Task: estimate the r2SCAN+rVV10 result for KBa₂AsO (Pnma).
Answer: heat of formation -1.71 eV/atom

Task: estimate the r2SCAN+rVV10 result for Fe2TeO6 (P321).
Answer: heat of formation -1.48 eV/atom